Computed values

BLYP predicts that Pt5SnSb [P4/mmm] has a density of states within about 0.2 eV of the Fermi level of 0.435 states/eV per atom.